1. clean (110) surface of RuAl, N atom (bonded to 2 C and Si) of intact adsorbed SiH(NMe2)3, coverage 1.00 per nm²: r2SCAN ΔSCF on r2SCAN+rVV10 geometries (remark: not checked against measurements; at best metastable, as a reacted form is lower) initial-state part of the N 1s shift (relative to N bonded to 2 C and Si in gaseous SiH(NMe2)3, after adding the adsorbate-free surface's work function) 1.95 eV